Computed values

According to PBEsol, rhombohedral ZrScN2 (No. 166) has a density of 5.94 g/cm³, an energy above competing phases of 38 meV/atom and a states at Fermi level of 0.21 per eV per atom.
According to r²SCAN+rVV10, orthorhombic YGe2Si (No. 63) has a density of 5.45 g/cm³, an energy above competing phases of 80 meV/atom, a cohesive energy of 4.78 eV/atom and a states at Fermi level of 0.28 per eV per atom.